First-principles data

Task: estimate the HSE06 + transition-state theory with r2SCAN prefactors result for interstitial hydrogen in amorphous indium gallium zinc oxide (In:Ga:Zn = 1:1:4) (156-atom sample no. 1) (remark: a learned potential made the glass; the activation energy is too high, to judge by measurements).
Answer: Ea of defect diffusion in charge state +1, 100–400 °C 1.09 eV and log10 of the pre-exponential factor of the diffusion coefficient in cm²/s, q = +1, from 100 to 400 °C -1.2

Q: What does LAK on r2SCAN geometries give for an O atom (bonded to 4 In; 3.23 Å from the defect) at interstitial H (charge -1; as H on metal; nearest metals In at 1.9 Å, In at 2.2 Å, In at 2.5 Å, In at 3.4 Å and In at 3.6 Å) in amorphous In-Ga-Zn oxide (In:Ga:Zn = 10:1:1) (remark: such values missed their lab check; a learned potential made the glass; usually not the lowest form at this charge; includes a lasting rearrangement of the glass)?
A: The oxygen-17 quadrupolar coupling C_Q is 1.67 MHz.

Task: estimate the r2SCAN on r2SCAN+rVV10 geometries result for one Ne atom in non-crystalline AlN (at one cell's lowest site, centred 1.57 Å from the nearest atom of the undisturbed glass, closest contact Ne to Al 2.26 Å) (remark: not checked against measurements; a learned potential made the glass; bonds of the glass change; counted from a lower form of the glass).
Answer: incorporation energy relative to the isolated gas species (negative if bound) 1.37 eV

Q: What does scalar-relativistic r2SCAN give for the Hf–Pt pair (neutral atoms, isolated) (lowest electronic state found, positive if the Pt end is positive)?
A: The μ at 0.45 Å separation is -1.44 D, the μ at 0.5 Å separation is -2.02 D, the μ at 0.6 Å separation is -2.00 D, the μ at 0.7 Å separation is 0.93 D, the μ at 0.8 Å separation is -4.21 D and the μ at 0.9 Å separation is -4.48 D.

Q: What does HSE06 on r2SCAN geometries give for an In atom (bonded to 5 O; 2.60 Å from the defect) at interstitial H (charge -1; as a hydroxyl; nearest metals Zn at 2.4 Å, Zn at 2.5 Å, In at 2.6 Å, Zn at 2.7 Å and In at 2.9 Å) in a-InZnO (In:Zn = 1:5) (remark: such values missed their lab check, which had only other elements; a learned potential made the glass; it may ionize in a larger cell; metals trap two of the electrons, and in HSE06 such forms are almost never as stable as charge +1)?
A: The quadrupole coupling constant C_Q of ¹¹⁵In is 191 MHz.

Q: What does DFT (r2SCAN) give for F-43m 3C-SiC with Bi impurities filling 6.25% of the C sites (N_Bi = 3.0×10²¹ cm⁻³) (periodic array of neutral dopants, at the undoped r2SCAN lattice, no spin-orbit coupling) (remark: not checked against measurements; the valence band edge is ill-defined)?
A: The theoretical ⟨E⟩ − Ev of the impurity band in the bandgap is 0.42 eV, the theoretical lower edge of the impurity band (IB) in the bandgap relative to EV is 0.03 eV, the theoretical upper limit of the impurity-induced band of gap states above the valence band maximum (VBM) is 0.85 eV, the in-gap impurity band filling is 100 %, the Bi-projected weight of the in-gap impurity band is 30 % and the weight of the in-gap impurity band on the neighbors of Bi is 15 %.

Q: What does ωB97M-V//ωB97X-D3(BJ) give for gas-phase dissociative attachment (e + TiF3(OH) → OH⁻ + TiF3) (remark: not checked against measurements)?
A: The thermochemical threshold at 0 K is 2.72 eV.

Task: estimate the rev-vdW-DF2//r2SCAN+rVV10 result for the reaction O-[C4H12NSi]* + Zr(NMe2)4 → O-Zr(NMe2)3* + [C4H12NSi]NMe2* (Zr(NMe2)4 = tetrakis(dimethylamido)zirconium) at a full inhibitor layer of bis(dimethylamino)dimethylsilane (bound by SiMe2(NMe2)2 + H* → SiC4H12N* + C2H7N; 2.3 per nm²), less one molecule per cell, on monoclinic ZrO2(-111), hydroxylated (4.5 bridging OH per nm²) (1.33 nm² cell) (remark: not checked against measurements; other bonds change too).
Answer: E(adsorbed products) − E(separated reactants) 0.66 eV

Task: estimate the r2SCAN+rVV10 result for a 2-atom Cu nanocluster on the CH3-capped Si(111) surface, one CH3 per top Si atom (lowest form found, unreacted with the surface) (remark: this method missed its lab check; may include a change of the surface itself).
Answer: energy per metal atom referenced to the bulk phase of the metal 2.62 eV and binding energy per atom relative to free atoms (positive = bound) 1.52 eV

Q: What does PBEsol ΔSCF on r2SCAN+rVV10 geometries give for a surface Rh atom (bonded to H and 9 Rh, and to C of the adsorbate; 0.1 Å above the adsorbate-free surface's top heavy atom) beside reacted AlMe2Cl (split into CH3AlCl (on Rh) and CH3 (on Rh)) on Rh(111) (clean surface) (coverage 1.01 per nm²) (remark: its lab check passed, but had no case like this; other products may be lower)?
A: The BE(Rh 3d5/2) relative to the Fermi edge with single-line experimental calibration is 307.06 eV and the ΔBE(Rh 3d5/2) vs. the substrate peak is -0.16 eV.

Task: estimate the binary-encounter-Bethe (BEB) theory on Hartree-Fock orbitals with an ωB97M-V threshold result for gaseous HfCl3(SMe) (name: trichloro(methanethiolato)hafnium) (remark: not checked against measurements; Hartree-Fock's electronic state may differ from DFT's).
Answer: total ionization cross section at an incident electron energy of 70 eV 18.5 Å², total ionization cross section at an incident electron energy of 100 eV 17.8 Å², total ionization cross section at an incident electron energy of 200 eV 13.8 Å², total ionization cross section at an incident electron energy of 500 eV 7.98 Å² and total ionization cross section at an incident electron energy of 1000 eV 4.80 Å²

Q: What does r2SCAN ΔSCF on r2SCAN+rVV10 geometries give for a C atom (in a molecule with no bond to the surface; bonded to 3 H and C) of intact adsorbed butanal on α-cristobalite SiO2(101) surface with 4.9 single silanol groups per nm² (coverage 0.61 per nm²) (remark: not checked against measurements; at best metastable, as a reacted form is lower)?
A: The core-level C 1s binding-energy shift (relative to C bonded to 3 H and C in gaseous butanal) is -0.35 eV, the initial-state part of the C 1s shift (relative to C bonded to 3 H and C in gaseous butanal) is 0.36 eV and the final-state (screening) part of the C 1s shift (relative to C bonded to 3 H and C in gaseous butanal) is -0.71 eV.

Q: What does scalar-relativistic r2SCAN give for the He–Y pair (neutral atoms, isolated) (lowest electronic state found, classical scattering by the repulsive part of the potential, by centre-of-mass energy) (remark: not checked against measurements)?
A: The momentum-transfer cross section at 100 eV is 1.68 Å², the momentum-transfer cross section at 300 eV is 0.813 Å², the momentum-transfer cross section at 1000 eV is 0.307 Å² and the momentum-transfer cross section at 3000 eV is 0.105 Å².

Task: estimate the HSE06 on r2SCAN geometries result for heavily doped InP (F-43m) with 3.12% substitution of In by Be ([Be] = 6.1×10²⁰ cm⁻³) (periodic array of neutral dopants, at the undoped r2SCAN+rVV10 lattice, no spin-orbit coupling) (remark: not checked against measurements).
Answer: depth of the Fermi level below the VBM (pristine host, same hole density, compensating jellium) 0.185 eV

Q: What does HSE06 on r2SCAN geometries give for an O atom (bonded to 1 In, 1 Ga and 2 Zn at 1.87 to 2.14 Å) in InGaZnO4 (amorphous, low density, 5.53 g/cm³) (defect-free, quenched sample 8) (remark: such values missed their lab check; a learned potential made the glass)?
A: The oxygen-17 quadrupolar coupling C_Q is 3.35 MHz.

Task: estimate the harmonic transition-state theory on optB88-vdW//rev-vdW-DF2 result for the surface reaction C2H2(ads) → CHC(ads) + H(ads) on Al/Ni-terminated NiAl(110) initially covered with 3.2 I adatoms per nm² (0.94 nm² cell) (remark: the same calculation in rev-vdW-DF2 missed its lab check on clean surfaces' barriers; the barrier may be too high, as the path starts above the reactants' lowest state).
Answer: decadic logarithm of the forward rate coefficient in s⁻¹ at 200 °C -1.8, decadic logarithm of the forward rate coefficient in s⁻¹ at 300 °C 0.9, decadic logarithm of the forward rate coefficient in s⁻¹ at 400 °C 2.8 and log10 of the site-normalized backward rate constant in s⁻¹ at unit coverages, 300 °C 4.6

Task: estimate the PBE0-D3(BJ)//ωB97X-D3(BJ) result for the gas-phase electron–CF3Br collision process yielding the CF2Br⁺ fragment ion, a neutral F atom and 2 free electrons.
Answer: thermochemical threshold at 0 K 13.45 eV

Task: estimate the PBEsol on r2SCAN+rVV10 geometries result for a freestanding Hf0.5Zr0.5O2 membrane with (-101) faces and 8 cation layers, derived from the monoclinic P21/c polymorph (Hf and Zr in alternate planes, with 1 × (3 O replaced by 2 N) on each face per 35 Å² cell) (remark: not checked against measurements).
Answer: surface formation energy (mean of both faces, relative to the crystal and free NH3 and H2O at 0 K) 3.25 J/m2, energy above the monoclinic bulk (space group P21/c), with NH3 and H2O referenced to the free molecules at 0 K 888.4 meV per cation, energy to replace 3 O of the bare film with 2 N, using NH3 and producing H2O (negative if favored) 4.039 eV and absolute value of the vacuum-level discontinuity across the film 0.01 eV

Q: What does r2SCAN ΔSCF on HSE06 geometries give for an O atom (bonded to 1 Al at 1.84 Å, 1 Zn at 2.04 Å and 2 In at 2.23 to 2.49 Å; 3.9 Å from the defect's centre; 0.2 Å into the amorphous InGaZn4O7 from the interface) at an O vacancy with added 2 F (charge 0; 0.9 Å into the amorphous Al2O3 from the interface) in a stack of a-Al2O3-coated a-InGaZn4O7 (remark: atoms' shifts narrowly missed their lab check; one small model of the interface)?
A: The O 1s CLS vs. the same atom with the defect absent is 0.19 eV.

Task: estimate the optB88-vdW//rev-vdW-DF2 result for the reaction Ir(EtCp)(chd)* + O* → Ir(cyclo[CH2CHCHCHCHCH])(EtCp)* + OH* on Ir(111) (chd: 1,3-cyclohexadiene) (remark: the same calculation in rev-vdW-DF2 missed its lab check).
Answer: activation barrier from reactants adsorbed at infinite separation 1.26 eV

Task: estimate the hybrid DFT (HSE06) result for vacancy-compensated Pr-doped Pca2₁ HfO2, Pr on 12.5% of cation sites and vacancies on 3.12% of O sites (stress-free, one quasi-random Hf28Pr4O62 cell) (remark: not checked against measurements; the polar phase is strongly distorted; 4f levels left out).
Answer: theoretical band gap (counting any defect levels) 5.64 eV

Task: estimate the CCSD(T)//ωB97X-D3(BJ) result for the gas-phase reaction HfF4 + HCl → HfClF3 + HF (remark: the same calculation in ωB97M-V missed its lab check on transition metals' reaction enthalpies).
Answer: heat of reaction ΔH at 298 K 21.3 kJ/mol

Task: estimate the harmonic transition-state theory on rev-vdW-DF2 result for the dissociation NiI* → Ni* + I* on Ni/Si-terminated NiSi(111) (remark: this method missed its lab check on barriers).
Answer: decadic logarithm of the forward rate coefficient in s⁻¹ at 200 °C 7.8, decadic logarithm of the forward rate coefficient in s⁻¹ at 300 °C 8.5, decadic logarithm of the forward rate coefficient in s⁻¹ at 400 °C 9.1 and log10 of the site-normalized backward rate constant in s⁻¹ at unit coverages, 300 °C 9.6

Q: What does PBEsol on rescaled r2SCAN geometries give for an interstitial oxygen atom (O_i) in vanadium (V) (space group Im-3m) (under 1 bar each of H2O and H2, if no compound forms) (remark: the same calculation in r2SCAN missed its lab check on heats of solution; run without spin, though r2SCAN would give the crystal moments; beyond the dilute limit, so only a formal value)?
A: The log₁₀ ceq (dissolved O atoms per host atom, T = 100 °C) is 26.7, the log₁₀ ceq (dissolved O atoms per host atom, T = 400 °C) is 14.0 and the log₁₀ ceq (dissolved O atoms per host atom, T = 800 °C) is 8.3.

Q: What does r2SCAN+rVV10 give for the reaction Ru(chd)(CO)3 → Ru(chd)(CO)2* + CO* (Ru(chd)(CO)3 = tricarbonyl(1,3-cyclohexadiene)ruthenium) at a full inhibitor layer of butanethiol (bound by BuSH → C4H9S* + ½ H2; 5.6 per nm²) on bare TiN(100) (1.78 nm² cell) (remark: not checked against measurements; from a constrained structure, not a true saddle; the reference layer relaxed to a lower form)?
A: The transition-state energy referenced to the reactants at infinite separation is 6.42 eV and the TS energy on the inhibited surface relative to that on the uninhibited surface, each at its best site is 7.34 eV.

Task: estimate the scalar-relativistic r2SCAN result for the Mn–Cd pair (neutral atoms, isolated) (lowest electronic state found, the interaction energy over the bare nuclei's repulsion) (remark: not checked against measurements).
Answer: interatomic screening function at 1.3 Å separation 0.00322, interatomic screening function at 1.4 Å separation 0.00237, interatomic screening function at 1.5 Å separation 0.00172, interatomic screening function at 1.6 Å separation 0.00123, interatomic screening function at 1.8 Å separation 0.000626 and interatomic screening function at 2 Å separation 0.000313

Q: What does DD-RSH-CAM give for magnesium-site iron (Fe_Mg) in magnesium oxide (MgO)?
A: The minimum Fe–O interatomic distance in charge state -1 is 2.22 Å and the magnitude of the Fe displacement from its lattice site for defect charge -1 is 0.00 Å.

Task: estimate the ωB97X-D3(BJ) result for gaseous RuFCl2⁺ (triplet, cation of: dichlorofluororuthenium) (remark: a ground state's spin is unsure).
Answer: harmonic frequency 1 of 6 (lowest to highest) 78 cm⁻¹, harmonic frequency 2 of 6 (lowest to highest) 129 cm⁻¹, harmonic frequency 3 of 6 (lowest to highest) 169 cm⁻¹, harmonic frequency 4 of 6 (lowest to highest) 492 cm⁻¹, harmonic frequency 5 of 6 (lowest to highest) 527 cm⁻¹ and harmonic frequency 6 of 6 (lowest to highest) 793 cm⁻¹

Q: What does B2GP-PLYP-D3(BJ)//ωB97X-D3(BJ) give for gaseous thd (name: the neutral radical of the 2,2,6,6-tetramethyl-3,5-heptanedionato ligand) (remark: not checked against measurements)?
A: The VIE is 9.40 eV, the adiabatic ionization energy (rearranged cation) is 5.95 eV, the electron affinity (vertical) is 2.38 eV and the anion vertical detachment energy is 3.25 eV.

Q: What does PBE0-D3(BJ)//ωB97X-D3(BJ) give for the gas-phase dissociative electron attachment e⁻ + BMe2(NSi2H6) → BMe(NSi2H6)⁻ (rearranged) + CH3 (remark: not checked against measurements)?
A: The thermochemical threshold at 0 K is 2.15 eV.

Task: estimate the optB88-vdW//rev-vdW-DF2 result for the reaction Ru(chd)(CO)2* → Ru(chd)(CO)* + CO* on Ru(10-11) (chd: 1,3-cyclohexadiene) (remark: this method puts whole depositions too far uphill).
Answer: energy of reaction with all species adsorbed separately -0.47 eV

Q: What does DFT (LDA) give for Al0.67Sc0.33N in the NaCl (B1) structure containing 8.33% gallium on the metal sites (stress-free, one quasi-random Al28Sc16Ga4N48 cell) (remark: the same calculation in r2SCAN+rVV10 missed its lab check)?
A: The total energy relative to the wurtzite structure is 48.9 meV per formula unit.